HSE06-D3(BJ)//r2SCAN+rVV10 run on amorphous TiO2 with 4.1 OH per nm², reaction MoCl5 → MoCl4* + Cl* at a full inhibitor layer of butanethiol (bound by BuSH + OH* → C4H9S* + H2O; 2.7 per nm²), 1.46 nm² cell (remark: not checked against measurements; one patch of a glass that a learned potential made) finished: energy of the adsorbed products relative to the separated reactants = -1.14 eV
optB88-vdW//r2SCAN+rVV10 run on clean Ru(0001), reaction HfI4 → HfI4* (between the inhibitors) at a full inhibitor layer of butanal (bound by butanal → C4H7O* + ½ H2; 3.8 per nm²), supercell area of 1.57 nm² (remark: not checked against measurements; the inhibitors move aside, over an unknown barrier) finished: energy of the adsorbed products relative to the separated reactants = -2.43 eV
RPBE//r2SCAN+rVV10 run on otherwise hydrogen-covered silicon (110) surface, reaction SbCl3(g) → SbCl2* + Cl* (dissociative adsorption) at two bonded surface atoms (bare Si and bare Si), surface supercell of 1.25 nm² (remark: not checked against measurements) finished: energy of reaction, from isolated reactants to product = -1.67 eV
HSE06-D3(BJ)//r2SCAN+rVV10 run on amorphous MoO₃ with an OH density of 4.1 nm⁻², as a model of native Mo oxide, reaction Ru(tmm)(CO)3 → Ru(tmm)(CO)2* + CO (Ru(tmm)(CO)3 = tricarbonyl(trimethylenemethane)ruthenium), supercell area of 1.46 nm² (remark: not checked against measurements; its electronic state is in doubt; may be too low, as electrons probably enter the slab's coarsely sampled conduction band; one patch of a glass that a learned potential made) finished: energy of the adsorbed products relative to the separated reactants = 0.95 eV, reaction energy between isolated reactants and isolated products = 1.12 eV, reaction energy including product desorption, relative to the separated reactants, with the surface annealed = 1.06 eV, desorption energy of the gaseous by-product = 0.17 eV